[RPBE//r2SCAN+rVV10] clean (0001) facet of Ru, reaction C5H7O2* + H2O → Hacac + OH* at a full inhibitor layer of acetylacetone (enol) (bound by Hacac → C5H7O2* + ½ H2; 2.5 per nm²), 1.57 nm² cell (remark: r2SCAN+rVV10 missed its lab check on layers' densities and losses): reaction energy (from the separated reactants to the adsorbed products) = 0.27 eV, reaction energy (from the separated reactants to the separated products) = -0.79 eV, desorption energy of the gaseous product = -1.07 eV